First-principles data

compound  system  theory  remark  binding energy of the Rh 3d5/2 photoemission line (zero at the Fermi level, calibrated using one measured line) [eV]  Rh 3d5/2 BE shift from the substrate signal [eV]
adsorbate-free Rh(111)  surface Rh atom (bonded to 9 Rh, and to N of the adsorbate; 0.2 Å above the adsorbate-free surface's top heavy atom; one of 2 alike) beside the adsorbed product of the step Hf(NMe2)4 → Hf(NMe2)3* + NMe2*, coverage = 1.01/nm2  RPBE ΔSCF on r2SCAN+rVV10 geometries  its lab check passed, but had no case like this; the product may have lower forms  307.01  -0.21